Na5AuO4 (C2/m) by DFT (r2SCAN) -> rms displacement at 298 K (O, a) 0.108 Å, rms displacement at 298 K (O, b) 0.090 Å, rms displacement at 298 K (O, c) 0.110 Å
monoclinic Hf2Te (hafnium telluride) (C2/m) by DFT (r2SCAN) -> rms displacement at 298 K (Hf, a) 0.072 Å, rms displacement at 298 K (Hf, b) 0.080 Å, rms displacement at 298 K (Hf, c) 0.072 Å, rms displacement at 298 K (Te, a) 0.083 Å, rms displacement at 298 K (Te, b) 0.077 Å, rms displacement at 298 K (Te, c) 0.079 Å
rhombohedral boron subphosphide (R-3m) by DFT (r2SCAN) -> rms displacement at 298 K (B, c) 0.057 Å, rms displacement at 298 K (B, perpendicular to c) 0.057 Å, rms displacement at 298 K (P, c) 0.054 Å, rms displacement at 298 K (P, perpendicular to c) 0.047 Å
Gd6OsO12 (R-3) by DFT (r2SCAN) -> rms displacement at 298 K (Gd, c) 0.066 Å, rms displacement at 298 K (Gd, perpendicular to c) 0.069 Å, rms displacement at 298 K (Os, c) 0.054 Å, rms displacement at 298 K (Os, perpendicular to c) 0.057 Å, rms displacement at 298 K (O, c) 0.079 Å, rms displacement at 298 K (O, perpendicular to c) 0.083 Å
KHf2(PO4)3 (R-3c) by DFT (r2SCAN) -> rms displacement at 298 K (K, c) 0.089 Å, rms displacement at 298 K (K, perpendicular to c) 0.233 Å, rms displacement at 298 K (Hf, c) 0.060 Å, rms displacement at 298 K (Hf, perpendicular to c) 0.066 Å, rms displacement at 298 K (P, c) 0.073 Å, rms displacement at 298 K (P, perpendicular to c) 0.071 Å
TlEuMo2O8 (P4/nnc) by DFT (r2SCAN) -> rms displacement at 298 K (Tl, c) 0.170 Å, rms displacement at 298 K (Tl, perpendicular to c) 0.176 Å, rms displacement at 298 K (Eu, c) 0.078 Å, rms displacement at 298 K (Eu, perpendicular to c) 0.081 Å, rms displacement at 298 K (Mo, c) 0.077 Å, rms displacement at 298 K (Mo, perpendicular to c) 0.089 Å
orthorhombic YNiGe3 (yttrium nickel germanide) (Cmmm) by DFT (r2SCAN) -> rms displacement at 298 K (Y, a) 0.076 Å, rms displacement at 298 K (Y, b) 0.077 Å, rms displacement at 298 K (Y, c) 0.074 Å, rms displacement at 298 K (Ni, a) 0.079 Å, rms displacement at 298 K (Ni, b) 0.067 Å, rms displacement at 298 K (Ni, c) 0.081 Å
Ca3AlP3 (Pnma) by DFT (r2SCAN) -> rms displacement at 298 K (P, a) 0.090 Å, rms displacement at 298 K (P, b) 0.084 Å, rms displacement at 298 K (P, c) 0.091 Å
orthorhombic Y2ZrS5 (yttrium zirconium sulfide) (Pnma) by DFT (r2SCAN) -> rms displacement at 298 K (Y, a) 0.085 Å, rms displacement at 298 K (Y, b) 0.078 Å, rms displacement at 298 K (Y, c) 0.082 Å, rms displacement at 298 K (Zr, a) 0.077 Å, rms displacement at 298 K (Zr, b) 0.072 Å, rms displacement at 298 K (Zr, c) 0.071 Å
syngenite K2Ca(SO4)2·H2O by DFT (r2SCAN) -> rms displacement at 298 K (H, a) 0.173 Å, rms displacement at 298 K (H, b) 0.168 Å, rms displacement at 298 K (H, c) 0.187 Å, rms displacement at 298 K (S, a) 0.100 Å, rms displacement at 298 K (S, b) 0.100 Å, rms displacement at 298 K (S, c) 0.100 Å
trigonal BaMnP2S8 (P-3) by DFT (r2SCAN) -> rms displacement at 298 K (Ba, c) 0.120 Å, rms displacement at 298 K (Ba, perpendicular to c) 0.122 Å, rms displacement at 298 K (Mn, c) 0.092 Å, rms displacement at 298 K (Mn, perpendicular to c) 0.080 Å, rms displacement at 298 K (P, c) 0.098 Å, rms displacement at 298 K (P, perpendicular to c) 0.082 Å
monoclinic K3VO3S (P21/m) by DFT (r2SCAN) -> rms displacement at 298 K (O, a) 0.159 Å, rms displacement at 298 K (O, b) 0.143 Å, rms displacement at 298 K (O, c) 0.157 Å, rms displacement at 298 K (S, a) 0.133 Å, rms displacement at 298 K (S, b) 0.159 Å, rms displacement at 298 K (S, c) 0.117 Å
hexagonal GeNb3S6 (P63/mcm) by DFT (r2SCAN) -> rms displacement at 298 K (Ge, c) 0.213 Å, rms displacement at 298 K (Ge, perpendicular to c) 0.113 Å, rms displacement at 298 K (Nb, c) 0.072 Å, rms displacement at 298 K (Nb, perpendicular to c) 0.063 Å, rms displacement at 298 K (S, c) 0.080 Å, rms displacement at 298 K (S, perpendicular to c) 0.074 Å
tetragonal BaMn2P2 (barium manganese phosphide) (I4/mmm) by DFT (r2SCAN) -> rms displacement at 298 K (Ba, c) 0.109 Å, rms displacement at 298 K (Ba, perpendicular to c) 0.109 Å, rms displacement at 298 K (Mn, c) 0.099 Å, rms displacement at 298 K (Mn, perpendicular to c) 0.082 Å, rms displacement at 298 K (P, c) 0.091 Å, rms displacement at 298 K (P, perpendicular to c) 0.087 Å
Sr9Cu2Zn4O14 (C2/m) by DFT (r2SCAN) -> rms displacement at 298 K (Sr, a) 0.084 Å, rms displacement at 298 K (Sr, b) 0.080 Å, rms displacement at 298 K (Sr, c) 0.086 Å, rms displacement at 298 K (Cu, a) 0.078 Å, rms displacement at 298 K (Cu, b) 0.097 Å, rms displacement at 298 K (Cu, c) 0.095 Å
Sr2SnIrO6 (P21/c) by DFT (r2SCAN) -> rms displacement at 298 K (Sr, a) 0.081 Å, rms displacement at 298 K (Sr, b) 0.084 Å, rms displacement at 298 K (Sr, c) 0.081 Å, rms displacement at 298 K (Sn, a) 0.056 Å, rms displacement at 298 K (Sn, b) 0.056 Å, rms displacement at 298 K (Sn, c) 0.056 Å
tetragonal BaLaCuO2(BO3) (P4bm) by DFT (r2SCAN) -> rms displacement at 298 K (Ba, c) 0.090 Å, rms displacement at 298 K (Ba, perpendicular to c) 0.083 Å, rms displacement at 298 K (La, c) 0.071 Å, rms displacement at 298 K (La, perpendicular to c) 0.065 Å, rms displacement at 298 K (Cu, c) 0.085 Å, rms displacement at 298 K (Cu, perpendicular to c) 0.063 Å
Rb2PdI2Br4 (I4/mmm) by r2SCAN+rVV10 -> rms displacement at 298 K (Br, c) 0.205 Å, rms displacement at 298 K (Br, perpendicular to c) 0.172 Å
tetragonal intermetallic MnCoAl2 (P4/mmm) by DFT (r2SCAN) -> rms displacement at 298 K (Mn, c) 0.066 Å, rms displacement at 298 K (Mn, perpendicular to c) 0.066 Å, rms displacement at 298 K (Co, c) 0.074 Å, rms displacement at 298 K (Co, perpendicular to c) 0.059 Å, rms displacement at 298 K (Al, c) 0.071 Å, rms displacement at 298 K (Al, perpendicular to c) 0.065 Å
hexagonal barium monoaluminate (P63) by DFT (r2SCAN) -> rms displacement at 298 K (Ba, c) 0.092 Å, rms displacement at 298 K (Ba, perpendicular to c) 0.097 Å, rms displacement at 298 K (Al, c) 0.081 Å, rms displacement at 298 K (Al, perpendicular to c) 0.075 Å, rms displacement at 298 K (O, c) 0.130 Å, rms displacement at 298 K (O, perpendicular to c) 0.110 Å
CoVO4 (C2/m) by r2SCAN+U -> rms displacement at 298 K (Co, a) 0.051 Å, rms displacement at 298 K (Co, b) 0.048 Å, rms displacement at 298 K (Co, c) 0.053 Å, rms displacement at 298 K (V, a) 0.051 Å, rms displacement at 298 K (V, b) 0.059 Å, rms displacement at 298 K (V, c) 0.056 Å
monoclinic Sc2GeTe4 (C2/m) by r2SCAN+rVV10 -> rms displacement at 298 K (Sc, a) 0.117 Å, rms displacement at 298 K (Sc, b) 0.108 Å, rms displacement at 298 K (Sc, c) 0.105 Å, rms displacement at 298 K (Ge, a) 0.148 Å, rms displacement at 298 K (Ge, b) 0.137 Å, rms displacement at 298 K (Ge, c) 0.144 Å
Bi2MgPtO6 (P21/c) by DFT (r2SCAN) -> rms displacement at 298 K (Bi, a) 0.074 Å, rms displacement at 298 K (Bi, b) 0.075 Å, rms displacement at 298 K (Bi, c) 0.075 Å, rms displacement at 298 K (Mg, a) 0.080 Å, rms displacement at 298 K (Mg, b) 0.076 Å, rms displacement at 298 K (Mg, c) 0.076 Å
orthorhombic Ba2ScAlTe5 (barium scandium aluminum telluride) (Cmc21) by r2SCAN+rVV10 -> rms displacement at 298 K (Ba, a) 0.102 Å, rms displacement at 298 K (Ba, b) 0.131 Å, rms displacement at 298 K (Ba, c) 0.130 Å, rms displacement at 298 K (Sc, a) 0.106 Å, rms displacement at 298 K (Sc, b) 0.119 Å, rms displacement at 298 K (Sc, c) 0.116 Å
orthorhombic PtSi2 (platinum silicide) (Pnnm) by DFT (r2SCAN) -> rms displacement at 298 K (Pt, a) 0.067 Å, rms displacement at 298 K (Pt, b) 0.063 Å, rms displacement at 298 K (Pt, c) 0.061 Å, rms displacement at 298 K (Si, a) 0.067 Å, rms displacement at 298 K (Si, b) 0.072 Å, rms displacement at 298 K (Si, c) 0.085 Å
monoclinic Ba2Y(BO3)2Cl (P21/m) by DFT (r2SCAN) -> rms displacement at 298 K (B, a) 0.079 Å, rms displacement at 298 K (B, b) 0.083 Å, rms displacement at 298 K (B, c) 0.088 Å, rms displacement at 298 K (O, a) 0.096 Å, rms displacement at 298 K (O, b) 0.097 Å, rms displacement at 298 K (O, c) 0.116 Å
columbite-(Mn) (manganese(II) niobate) by r2SCAN+U -> rms displacement at 298 K (O, a) 0.082 Å, rms displacement at 298 K (O, b) 0.082 Å, rms displacement at 298 K (O, c) 0.078 Å
RbV(SO4)2 (R-3) by r2SCAN+U -> rms displacement at 298 K (O, c) 0.136 Å, rms displacement at 298 K (O, perpendicular to c) 0.108 Å
monoclinic BeAlSiO4(OH) (P21/c) by DFT (r2SCAN) -> rms displacement at 298 K (Be, a) 0.073 Å, rms displacement at 298 K (Be, b) 0.068 Å, rms displacement at 298 K (Be, c) 0.067 Å, rms displacement at 298 K (Al, a) 0.059 Å, rms displacement at 298 K (Al, b) 0.062 Å, rms displacement at 298 K (Al, c) 0.055 Å
rhombohedral intermetallic Rb3K2AuBi2 (R-3m) by r2SCAN+rVV10 -> rms displacement at 298 K (Bi, c) 0.145 Å, rms displacement at 298 K (Bi, perpendicular to c) 0.163 Å
Li2BeSiO4 (Pc) by DFT (r2SCAN) -> rms displacement at 298 K (Si, a) 0.059 Å, rms displacement at 298 K (Si, b) 0.058 Å, rms displacement at 298 K (Si, c) 0.059 Å, rms displacement at 298 K (O, a) 0.072 Å, rms displacement at 298 K (O, b) 0.072 Å, rms displacement at 298 K (O, c) 0.071 Å
rhombohedral Bi2FeAlO6 (bismuth iron aluminum oxide) (R3) by r2SCAN+U -> rms displacement at 298 K (Bi, c) 0.072 Å, rms displacement at 298 K (Bi, perpendicular to c) 0.087 Å, rms displacement at 298 K (Fe, c) 0.072 Å, rms displacement at 298 K (Fe, perpendicular to c) 0.074 Å, rms displacement at 298 K (Al, c) 0.071 Å, rms displacement at 298 K (Al, perpendicular to c) 0.068 Å